Simulation summary

[DD-PBE0 on HSE06 geometries] beta-Si3N4 in P63/m, Fe on Si's site, charge +1, spin 5/2, about Cs symmetry, nucleus: Si with 4 N at 1.71 to 1.76 Å, 3.23 Å from the atom with the most spin (remark: a state with opposed spins is lower; not HSE06's ground state; the isotropic part lacks core polarization): isotropic ²⁹Si hyperfine coupling a = 4.54 MHz, axial ²⁹Si hyperfine coupling b (A∥ = a + 2b) = -0.41 MHz
[DD-PBE0 on HSE06 geometries] 4H-carborundum, B_C-O_C associate, 4H polytype, charge 0, spin 1/2, on the hexagonal site of C and the quasi-cubic site of C, about Cs symmetry, nucleus: Si with 3 C at 1.86 to 1.87 Å, with the most spin (remark: the isotropic part lacks core polarization): isotropic ²⁹Si hyperfine coupling a = -319 MHz, axial ²⁹Si hyperfine coupling b (A∥ = a + 2b) = -61.0 MHz
[r2SCAN on HSE06 geometries] elemental silicon, S_Si-Cᵢ associate, charge +1, spin 1/2, about Cs symmetry, nucleus: Si with 4 Si at 2.35 Å, 5.43 Å from the atom with the most spin, mean of 2 alike (remark: the isotropic part lacks core polarization): isotropic ²⁹Si hyperfine coupling a = -3.90 MHz, axial ²⁹Si hyperfine coupling b (A∥ = a + 2b) = -1.12 MHz
[PBEsol on HSE06 geometries] zinc-blende SiGe in F-43m, C on Si's site next to interstitial H, an ordered alloy, charge 0, spin 1/2, about C3v symmetry, nucleus: Si with 4 Ge at 2.35 to 2.40 Å, 2.35 Å from the atom with the most spin, mean of 3 alike (remark: the isotropic part lacks core polarization): isotropic ²⁹Si hyperfine coupling a = 8.49 MHz, axial ²⁹Si hyperfine coupling b (A∥ = a + 2b) = 0.77 MHz
[r2SCAN on HSE06 geometries] alpha-quartz SiO2 in P3221, Al on Si's site next to N on O's site, charge +1, spin 1/2, about C1 symmetry, nucleus: Si with 4 O at 1.58 to 1.73 Å, 2.84 Å from the atom with the most spin (remark: the isotropic part lacks core polarization): isotropic ²⁹Si hyperfine coupling a = 9.05 MHz, axial ²⁹Si hyperfine coupling b (A∥ = a + 2b) = -0.45 MHz